At the r²SCAN+rVV10 level, a neutral sulfur vacancy (Vac_S) (next to 2 Mo and 1 V) in V2ReMoS8 (Pmm2) (calculated in a cell of 24 atoms) shows an average outward displacement of the defect's nearest neighbors of 0.025 Å and a largest displacement magnitude among host-lattice atoms of 0.101 Å.

At the TM level, a niobium dopant on a silicon site (Nb_Si) in Cu2HgSiSe4 (Pmn2_1) (1/4 substitution) shows a net magnetic moment of the simulation cell (spin only) of 0.926 μ_B and a highest spin moment of any atom of 0.554 μ_B.

According to optB86b-vdW, a neutral Mo vacancy in W5MoAl2 (P-4m2) (32-atom cell, from the pure elements) (remark: doubtful: it includes the strain energy of another functional's geometry) has a formation enthalpy of 3.62 eV.

According to SOGGA11, a cobalt dopant on a nickel site (Co_Ni) in TiTaNiAu (P4mm) (1/8 substitution) (remark: doubtful: it includes the strain energy of another functional's geometry) has a ΔE_sub of 0.16 eV.

According to HSE06 hybrid DFT, the ScGaN2 (010) surface (Cm) (t_film = 6.7 Å) has a calculated direct band gap of 2.731 eV.

At the MACE-MPA-0+D3(BJ) (machine-learned potential) level, Mo3WSeS7 (Cm) shows a ΔH_mix relative to Mo3WS8 (Imm2) and Mo3WSe8 (Imm2) of 0.874 meV per atom.

At the r2SCAN meta-GGA level, La2PtAl6Si4 (R-3m) shows a DOS within ~0.4 eV of E_F of 0.266 states/eV per atom.

According to HSEsol, an iodine dopant on a selenium site (I_Se) (7-fold site) in Rb2SrSn2Se4 (C2/m) (1/12 substitution) has a calculated largest eigenvalue gap in the neighborhood of the Fermi level of 0.727 eV, a calculated highest occupied to lowest unoccupied eigenvalue gap of 0.727 eV, a net magnetic moment of the simulation cell (spin only) of 1 μ_B and a highest spin moment of any atom of 0.285 μ_B.

According to rev-vdW-DF2, the Sc8RuCu2 (110) surface (C2/m) (t_film = 4.5 Å) has a work function of 3.08 eV.

According to r2SCAN meta-GGA, a bismuth dopant on a zirconium site (Bi_Zr) in orthorhombic strontium zirconium oxide (Pnma) (1/8 substitution) (remark: doubtful: the moment doesn't fit the electron count, so bands are partly filled on this k-mesh) has a net magnetic moment of the simulation cell (spin only) of 0.778 μ_B and a highest spin moment of any atom of 0.135 μ_B.

According to DFT (PBEsol), the (10-10) surface of HfOsAs (P-62m) (5.6 Å film) has a work function of 4.09 eV.

According to HSE06 hybrid DFT, a neutral Te vacancy in Rb2TeN2 (C2/c) (30-atom cell) has a calculated largest eigenvalue gap in the neighborhood of the Fermi level of 2.045 eV, a calculated highest occupied to lowest unoccupied eigenvalue gap of 0.279 eV, a net magnetic moment of the simulation cell (spin only) of 2 μ_B and a highest spin moment of any atom of 0.098 μ_B.